crystal; case; method; remark; potential energy of interaction with the atoms 0.45 Å apart [eV]; potential energy of interaction with the atoms 0.5 Å apart [eV]; potential energy of interaction with the atoms 0.6 Å apart [eV]; potential energy of interaction with the atoms 0.7 Å apart [eV]; potential energy of interaction with the atoms 0.8 Å apart [eV]; potential energy of interaction with the atoms 0.9 Å apart [eV]
neon–bromine neutral-atom pair in isolation; state: lowest found, energy reference: free atoms; scalar-relativistic Hartree-Fock; not checked against measurements; 975.2; 726.9; 428.3; 254.5; 150.5; 90.88